Computed values

interstitial O atom in the vicinity of the a-Al2O3/a-In3GaZn2O8 interface, layer: amorphous Al2O3, distance from interface 2: 5.0 Å, bonded atoms: 2 Al + 1 O (charge 0), 3 Al (charge -2); HSE06 (remark: one site in one model; its depth differs with its charge; this method missed its lab check); transition level above valence band of amorphous In3GaZn2O8 (0/-2): 1.55 eV; transition level below conduction band of amorphous In3GaZn2O8 (0/-2): 0.71 eV; transition level above valence band of amorphous Al2O3 (0/-2): 1.81 eV; transition level below conduction band of amorphous Al2O3 (0/-2): 3.62 eV
interstitial O atom in the vicinity of the a-HfO2/a-In3GaZn2O8 interface, layer: amorphous HfO2, distance from interface 1: 5.1 Å, bonded atoms: 3 Hf + 1 O (charge +2), 3 Hf (charge -2); HISS (remark: one site in one model; a metastable level in HSE06; the glass itself may hold the carrier; the defect moves or rebonds away from this site; a charge may be bound only by the small cell; the same calculation in HSE06 missed its lab check); transition level above valence band of amorphous In3GaZn2O8 (+2/+1): 0.27 eV